{"compound": "(100)-oriented Ti2BC surface", "space_group": "P21/m, monoclinic", "system": "4.4 Å thick film", "method": "DFT-r2SCAN", "computed E_gap [eV]": 0.00}
{"compound": "MoSeTe", "space_group": "P-3m1, trigonal", "system": "two-dimensional (2D) nanosheet, 2 layers thick", "method": "rev-vdW-DF2", "computed E_gap [eV]": 1.03}
{"compound": "CdAgSb3", "space_group": "I4mm, tetragonal", "method": "DFT-PBE", "computed E_gap [eV]": 0.00}
{"compound": "(010)-oriented Ta2O5 surface", "space_group": "Pmmn, orthorhombic", "system": "13.1 Å thick film", "lab value": "bulk Ta2O5 (phase not stated): band gap = 4.0 eV", "method": "optB86b-vdW", "computed E_gap [eV]": 0.99}
{"compound": "KCsH2F4", "space_group": "I422, tetragonal", "method": "GW (G₀W₀@PBEsol)", "computed E_gap [eV]": 10.31}
{"compound": "(11-20)-oriented Na6SbBi surface", "space_group": "P-6m2, hexagonal", "system": "10.7 Å thick film", "method": "DFT-HSE06", "computed E_gap [eV]": 0.75}
{"compound": "(100)-oriented MgNa2Cl4 surface", "space_group": "Pbam, orthorhombic", "system": "13.7 Å thick film", "method": "HSE06@PBE", "computed E_gap [eV]": 5.25}
{"compound": "(10-10)-oriented NiCoSi4 surface", "space_group": "R-3m, rhombohedral", "system": "6.5 Å thick film", "method": "DFT-PBEsol", "computed E_gap [eV]": 0.00}